Simulation summary

Q: What does GGA-PBEsol give for YPdBi₂(101) [P4/nmm] (8.2 Å film)?
A: The calculated VBM–CBM gap is 0.00 eV.

Task: estimate the LDA result for Y₂RhZn₆(11-20) [P-3m1] (11.1 Å film).
Answer: calculated VBM–CBM gap 0.00 eV

Q: What does HSE give for TiTa₂Mo₆(10-10) [P-31m] (13.3 Å film)?
A: The calculated VBM–CBM gap is 0.00 eV.

Q: What does LDA give for TiTaIr₂ [P4/mmm]?
A: The calculated VBM–CBM gap is 0.00 eV.

Q: What does TASK give for a sheet of Hf₂SnSe₆ [P-31m] (1 layer)?
A: The calculated VBM–CBM gap is 0.94 eV.

Q: What does HISS give for MgPt₂In(100) [I4/mmm] (10.4 Å film)?
A: The calculated VBM–CBM gap is 0.00 eV.

Q: What does HSE give for nickel germanide(001) [P4/nmm] (19.2 Å film)?
A: The calculated VBM–CBM gap is 0.00 eV.

Task: estimate the HSE result for the (11-20) surface of LaZrNi2Ge2 [P-3m1] (6.3 Å film).
Answer: calculated VBM–CBM gap 0.00 eV

Task: estimate the HSEsol result for a (10-10) film of CaMgAu₂ (about 9 Å thick (on the ordered crystal's own axes), with Pd for the outermost Au).
Answer: calculated VBM–CBM gap 0.00 eV

Task: estimate the r²SCAN result for Zr₂TaC₂N(11-20) [P3m1] (6.5 Å film).
Answer: calculated VBM–CBM gap 0.00 eV

Q: What does HSE03 give for the (100) surface of Ag2CuPS4 [I-4] (5.5 Å film)?
A: The calculated VBM–CBM gap is 2.67 eV.

Q: What does HSE12s give for ZrTiSi(001) [I4/mmm] (14.7 Å film)?
A: The calculated VBM–CBM gap is 0.00 eV.